1. hexagonal InCu3 (11-20) in P63/mmc: r2SCAN surface energy γ 1.18 J/m²
2. tetragonal Zn5Te4S in I-4: HSE06 calculated minimum direct band gap 2.38 eV
3. orthorhombic Bi2Sn3Ga2 in Pnnm: r²SCAN+rVV10 bulk elastic modulus 43 GPa
4. monoclinic In4BaTe7 in Pc: HSE06 calculated energy band gap 1.82 eV
5. monoclinic ScGe3Te6 in P21/m: r²SCAN+rVV10 shear modulus 15 GPa, Young's modulus 37 GPa
6. monoclinic AlBaBO4 in P21/c: r2SCAN volume per atom 14.9 Å³ per atom
7. hexagonal Sc5Te3 in P63/mcm: r²SCAN+rVV10 (remark: the magnetic order is undecided) magnetization M 0.00 μB/atom
8. orthorhombic GaV5C2 in Immm, wavelength: 633, thickness: 10: r²SCAN, from the optical spectrum free-carrier plasma frequency ωp 3.23 eV
9. hexagonal Ga2Mn3Lu3Si (11-21) in P-62m: r2SCAN surface energy γ 1.47 J/m²
10. rhombohedral MoV3O6 in R3: r²SCAN+U volume per atom 10.6 Å³ per atom
11. orthorhombic silver metagermanate in P212121: r2SCAN ion-clamped dielectric constant 5.43, lowest zone-centre optical mode frequency 38 cm-1, top of the phonon spectrum at Γ with the LO–TO correction applied 802 cm-1
12. monoclinic V2AlO6 in P21: r²SCAN+U shear modulus 95 GPa, Young's modulus 243 GPa
13. Ta2WOs in Fm-3m, (111) surface: r2SCAN surface energy γ 3.72 J/m²
14. BiPd2O4 in P-1: r2SCAN calculated energy band gap 0.00 eV
15. rhombohedral ZnLiF3 in R3c: r2SCAN volume per atom 10.2 Å³ per atom
16. cubic GaNiLi2 in F-43m: r2SCAN calculated energy band gap 0.00 eV
17. tetragonal AlZn2CuTe4 in I-42m: Boltzmann equation in r²SCAN+rVV10 fraction of the phonon thermal conductivity carried by interband tunneling at room temperature (r2SCAN BTE) 0.86 %, anisotropy factor κ_lat(max)/κ_lat(min) at room temperature from the BTE with the r2SCAN meta-GGA 1.03, lattice thermal conductivity along the least conductive direction at room temperature (BTE, r2SCAN) 12.29 W/m-K, average phonon broadening relative to mode frequency at room temperature from the BTE with the r2SCAN functional 1.00 %, κl,avg (300 K, phonon BTE, r2SCAN) 12.50 W/m-K
18. La4Bi2O9 in P1: r²SCANh (remark: without LO-TO splitting) top zone-centre optical mode 599 cm-1
19. HgIn4P4S in I-4, temperature: 900, bands: hse06, carriers: holes, doping: 19: r²SCAN's bands fitted to HSE06's (with spin-orbit coupling) HSE06+SOC band gap of the bands used 0.99 eV
20. alpha-zirconium (20-23) in P63/mmc: r2SCAN surface energy γ 1.80 J/m²; vs expt.: Zr (α (hcp), P63/mmc): mean surface energy 1.9 J/m²
21. La2W2O9 in P21/c: r²SCAN+U static relative permittivity 27.9
22. monoclinic Bi4Te5S in Cm: r²SCAN+rVV10 lowest optical phonon frequency 32 cm-1, top of the phonon spectrum at Γ with the LO–TO correction applied 218 cm-1
23. tetragonal magnesium germanium diphosphide in I-42d: strained cells' levels (r²SCAN, without spin-orbit coupling) hole deformation potential Ξh 2.2 eV
24. orthorhombic Lu2Ba2O5 in Ima2: r2SCAN E_f -3.37 eV atom⁻¹
25. monoclinic NbYCa2O6 in P21/c: r2SCAN D_calc 4.55 g/cm^3, formation energy with respect to competing phases 10 meV atom⁻¹, cohesive energy per atom 6.57 eV atom⁻¹
26. orthorhombic MoHfN2 in Pnma: r2SCAN (remark: without scattering by electrons; metallic, and in good metals electrons carry most of the heat; the lattice part leaves out scattering by electrons, so may be too high) phononic thermal conductivity κph parallel to the crystallographic a axis at room temperature from the BTE at the r2SCAN level 9.57 W/m-K, κph(300 K) parallel to b from the Peierls–Boltzmann equation at the r²SCAN level 22.05 W/m-K, lattice thermal conductivity κL in the c direction at room temperature from the phonon BTE with the r2SCAN functional 9.83 W/m-K, κL (avg., isotopically pure, 300 K, r2SCAN-BTE) 14.69 W/m-K, largest principal value of the r2SCAN BTE lattice thermal conductivity tensor at room temperature 22.05 W/m-K
27. Mo3Si4 in I4/mmm: r2SCAN minimum over directions of the phonon-limited resistivity ρ at room temperature (r2SCAN, with SOC correction if any) 36.44 μΩ cm
28. monoclinic MnCu2Te3 in P21/m: r2SCAN avg. imaginary dielectric constant from band-to-band transitions (800–2500 nm) 15.0, average C_abs/V of a small sphere in water (λ = 700–1350 nm) 11.7 μm² per μm³, average C_abs/V of a small sphere in water (λ = 400–700 nm) 15.8 μm² per μm³
29. BiSc6Se5 in C2/m: r2SCAN D_calc 5.63 g/cm^3, formation energy with respect to competing phases 54 meV atom⁻¹, cohesive energy per atom 4.87 eV atom⁻¹, total density of states (TDOS) at EF 0.54 per eV per atom
30. low-temperature phase MnBi in P63/mmc: G0W0@PBEsol PBEsol+G0W0 quasiparticle lifetime of electrons 2 eV above the Fermi level 2.2 fs, PBEsol+G₀W₀ inelastic mean free path (IMFP) of 2 eV electrons 1.2 nm, PBEsol+G₀W₀ inelastic mean free path (IMFP) of 5 eV electrons 1.0 nm, G0W0/PBEsol hot-hole lifetime at 2 eV 5.5 fs, PBEsol+G₀W₀ inelastic mean free path (IMFP) of 2 eV holes 1.7 nm, ratio of majority-spin to minority-spin electron inelastic mean free paths at 2 eV (G0W0 on PBEsol) 7.3
31. tetragonal HfSrLi2F8 in I-4, spin-restricted: r²SCAN+U shear modulus 28.6 GPa, Young's modulus 76.2 GPa
32. tetragonal Pt4SeS3 in P-4m2: r²SCAN+rVV10 magnetization M 0.00 μB/atom